{"formula": "a-In-Zn-O (cation ratio In:Zn = 2:1)", "case": "O atom (bonded to 3 In and 1 Zn; 3.88 Å from the defect) at interstitial H (charge -1; as H on metal; nearest metals In at 1.8 Å, In at 1.9 Å, In at 3.0 Å, In at 3.4 Å and Zn at 3.7 Å)", "xc": "DFT-r2SCAN", "remark": "such values missed their lab check; a learned potential made the glass; usually not the lowest form at this charge; includes a lasting rearrangement of the glass", "¹⁷O C_Q [MHz]": 3.47, "quadrupolar asymmetry parameter ηQ": 0.77}
{"formula": "amorphous phase of In-Ga-Zn-O with 1:1:2 cation stoichiometry", "case": "Ga atom (bonded to 4 O; 3.19 Å from the defect) at an O vacancy holding one H (charge +1; as H on metal; the missing O was bonded to 2 Ga and 1 Zn; nearest metals Ga at 1.8 Å, Zn at 2.2 Å, Ga at 2.9 Å, Zn at 3.1 Å and Zn at 3.2 Å)", "xc": "DFT-r2SCAN", "remark": "such values missed their lab check; a learned potential made the glass; includes a lasting rearrangement of the glass; the sign means little, as η is near 1", "gallium-71 quadrupolar coupling C_Q [MHz]": 21.6, "quadrupolar asymmetry parameter ηQ": 1}
{"formula": "a 5-atom Re cluster on Pt(111)", "case": "lowest form found, unreacted with the surface", "xc": "r2SCAN+rVV10", "remark": "this method missed its lab check; the program warned about an electronic state", "energy per atom to break the cluster up completely into isolated adatoms on the surface [eV]": 1.18, "single-atom removal energy, referenced to an isolated adatom on the surface [eV]": 1.66, "E_form per atom (vs. bulk metal) [eV]": 1.57, "average binding energy per atom of the supported cluster, free-atom reference (positive = bound) [eV]": 6.39, "energy to split into supported clusters of 3 and 2 atoms [eV]": 2.36}
{"formula": "SiO2(101) (α-cristobalite, 4.9 single silanols/nm²)", "case": "band of the bend of OH bonded to Si (mixed with the Si-O stretch of OH bonded to Si; motion of the slab's own bonds; one mode per cell) at the reacting site after the step O-Hf(C5H5)(NMe2)2* → O-HfH(C5H5)(NMe2)* + MeN=CH2 (earlier: HfCp(NMe2)3 binds at O-H and loses NMe2 as HNMe2), 1.6 nm² cell", "xc": "r2SCAN+rVV10", "remark": "not checked against measurements; the product may have lower forms", "out-of-plane IR intensity per cell [km/mol]": 0.8}